At the r2SCAN level, LiB2C2 (space group Pnnm) shows a density ρ of 1.95 g/cm3, an energy above the lowest-energy combination of other phases of 215 meV/atom and a DOS at EF of 0.23 per eV per atom. At the r2SCAN level, BaLuF5 (space group P4/nbm) shows a density ρ of 7.01 g/cm3, an energy above the lowest-energy combination of other phases of 28 meV/atom and a crystal binding energy relative to isolated atoms of 5.85 eV atom⁻¹. At the r2SCAN+rVV10 level, CoS (space group F-43m, no. 216) shows a density ρ of 4.04 g/cm3 and a crystal binding energy relative to isolated atoms of 4.40 eV atom⁻¹. Measurements on CoS (P63/mmc) find a density of 5.95 g/cm³ and a cohesive energy of 805 kJ/mol (heats of formation). According to PBE, HfBe3B2 (space group P6/mmm) has a density ρ of 6.94 g/cm3, an energy above the lowest-energy combination of other phases of 349 meV/atom, a crystal binding energy relative to isolated atoms of 5.17 eV atom⁻¹ and a DOS at EF of 0.28 per eV per atom.